First-principles data

1. Cu(CF2C(O)CHC(CF3)O)(hfac) adsorbed on Al/Cu-terminated η2-CuAl(001) (axes b < c < a), hfac: hexafluoroacetylacetonate: rev-vdW-DF2 (remark: some starts fell apart, so it may be short-lived) longest C-F bond length within the adsorbate 1.39 Å, Cu-C bond length within the adsorbate 2.08 Å